Simulation summary

Crystal	Symmetry	Case	Functional	Remark	Average layer spacing d_avg [Å]
SnHfS₂Se₂	Pm	-	PBE+D3(BJ)	-	5.937
MoO₂Br₂	Cc	-	rev-vdW-DF2	-	7.534
HfSSe	P2/m	-	PBE+D3(BJ)	-	5.942
SnPb₅O₆	Pm	-	rVV10	-	5.000
TiHf₂S₆	C2/m	-	PBE+D3(BJ)	-	5.693
ordered Sn₀.₅Ge₀.₅S	P2₁/m	-	rev-vdW-DF2	-	11.02
Sn₃S₂Se₄	Cm	-	PBE+D3(BJ)	-	5.950
Mo₂NbS₆	Cm	-	PBE+D3(BJ)	-	5.820
SnBaF₄	P4/nmm	free-standing 2D crystal, 2 layers	PBE+D3(BJ)	doubtful	10.81
ZrHf₂Se₆	C2/m	-	PBE+D3(BJ)	-	6.070
TaZrS₄	P2/m	-	PBE+D3(BJ)	-	5.744
TiTaS₂Se₂	C2/m	-	PBE+D3(BJ)	-	5.881